Simulation summary

We ran DFT (r2SCAN) on SnGe3O8 [Immm] and found that its ρ is 6.42 g/cm3, its energy above the lowest-energy combination of other phases is 42 meV/atom and its cohesive energy is 4.92 eV per atom.
When HgInGaS4 [I-4] is calculated with r2SCAN+rVV10, the B0 is 40 GPa.
When PbTeO3 (lead tellurite) [P41] is calculated with r2SCAN+rVV10, the ρ is 7.63 g/cm3, the energy above the lowest-energy combination of other phases is -13 meV/atom and the cohesive energy is 4.10 eV per atom. Experimentally, PbTeO3 (plumbotellurite, α, orthorhombic) has a density of 7.2 g/cm³.
We ran r2SCAN+rVV10 on TlCaCl3 (thallium calcium chloride) [Pnma] and found that its shear modulus is 11 GPa and its Young's modulus (Y) is 30 GPa.
When VP4 [C2/c] is calculated with hybrid DFT (HSE06), the calculated smallest direct gap is 1.26 eV.
We ran r2SCAN+rVV10 on half-Heusler ZrNiBi (110) (no spin) and found that its surface energy per unit area is 1.09 J/m2.
When Dy2SeS (01-12) [R3m] is calculated with the study of adsorption in BEEF-vdW (on RPBE's structures), the BEEF-vdW ensemble uncertainty in the N adsorption energy is 0.31 eV.
When Pt7InSi2 [I4/mmm] is calculated with DFT (r2SCAN), the cell volume per atom is 15.7 Å3/atom.
We ran DFT (PBEsol) on SmHf2Rh3 [P4/mmm] and found that its shear modulus is 37 GPa and its Young's modulus (Y) is 104 GPa.
We ran hybrid DFT (HSE06) on SiAs2Te4 [R-3m] and found that its calculated energy band gap is 0.00 eV.
When Hf4C2O (100) [C2/m] is calculated with the study of adsorption in HSE06+D4 (starting from r2SCAN's structures), the ΔE_H* (HSE06+D4) is -1.61 eV.
When Ca as a dilute alloying solute in Ta4NbC4 [I4/m] is calculated with DFT (r2SCAN), the calcium heat of solution is 1.13 eV, the enthalpy of solution of Ca at saturation is 1.13 eV and the relaxation volume of the Ca solute is 7.3 Å3.
We ran G0W0 from r2SCAN on wurtzite silicon carbide and found that its calculated direct–fundamental quasiparticle gap difference (G₀W₀, electron–hole interaction neglected) is 1.89 eV.
We ran r2SCAN+U on Sr4Cu2O7 [C2/m] and found that its cell volume per atom is 13.9 Å3/atom.
When MgZr2Be2 (210) [P4/mbm] is calculated with DFT (r2SCAN), the surface energy per unit area is 1.92 J/m2.
We ran r2SCAN+rVV10 on Cs2O2 (cesium peroxide) [Immm] and found that its shear modulus is 6 GPa and its Young's modulus (Y) is 18 GPa.
We ran DFT (r2SCAN) on SrZn2As2 [P-3m1] and found that its minimum site-exchange energy of two unlike atoms is 3.50 eV.
When Ta12V36BC12 [Pm] (no spin) is calculated with DFT (r2SCAN), the cell volume per atom is 12.1 Å3/atom.
We ran DFT (r2SCAN) on Cu2ZnSnTe3Se [P1] and found that its formation energy from the elements is -0.32 eV per atom.
We ran vdW-DF-cx on Sc2GeTe4 [R-3m] and found that its cell volume per atom is 28.3 Å3/atom.
We ran DFT (r2SCAN) on Lu3C2Sb (0001) [P63/mmc] and found that its surface energy per unit area is 1.14 J/m2.
When Pt2B [P63/mmc] is calculated with DFT (r2SCAN), the formation energy from the elements is -0.19 eV per atom.
When SrYCuS3 [Pnma] is calculated with hybrid DFT (HSE06), the calculated energy band gap is 2.24 eV.
When the (10-11) surface of Zr2TaFe8Al [R3m] is calculated with DFT (r2SCAN), the surface energy per unit area is 2.36 J/m2.
We ran DFT (r2SCAN) on beta-Nb2N [P-31m] and found that its B0 is 271 GPa.
We ran DFT (PBEsol) on Ti2CuSb3 [P-4m2] and found that its shear modulus is 58 GPa and its Young's modulus (Y) is 147 GPa.
We ran DFT (r2SCAN) on Rb3Y(BO3)2 [Pnnm] and found that its calculated energy band gap is 3.65 eV.
When the (131) surface of LiCe3S6 [Cmc21] is calculated with r2SCAN+rVV10, the surface energy per unit area is 0.73 J/m2.
When LaAsO3 [P21/m] is calculated with r2SCAN+rVV10, averaged at 300 K, the direction-averaged hole mass is 1.27 m₀.
We ran DFT (r2SCAN) on Sr4NiRe2O12 [R-3m] (remark: the magnetic order is undecided) and found that its maximum magnetic moment on an individual atom is 1.67 Bohr magnetons, its magnetic polarization J is 0.00 T and its energy of the lowest non-ferromagnetic order relative to the ferromagnetic state is 0.0 meV per magnetic atom.
We ran DFT (r2SCAN) on Sr7Hf(BO3)6 (11-20) [R-3] (remark: about 1.2 eV more on a face of like energy) and found that its electron affinity χ from a semilocal functional is -0.44 eV and its E_vac − E_VBM (semilocal DFT) is 4.43 eV.
We ran DFT (r2SCAN) on LiAgTiF6 (11-20) [P321] and found that its surface energy per unit area is 0.25 J/m2.